First-principles data

CoPt6Ni5 (space group Cmmm)
functional: r2SCAN meta-GGA
remark: without LO-TO splitting
highest zone-center phonon: 249 cm⁻¹

TcRb2Br2I4 (space group #12)
functional: DFT (PBEsol)
remark: without LO-TO splitting
highest zone-center phonon: 230 cm⁻¹